DFT results

Ru-substituting Zn at the [001] symmetric tilt Σ5 (310) grain boundary in CsCl-type RuAl, one solute atom per 0.84 nm² by PBEsol (remark: not checked against measurements) => segregation energy at the most stable site, relative to a substitutional site in bulk RuAl (negative = favorable segregation) -0.59 eV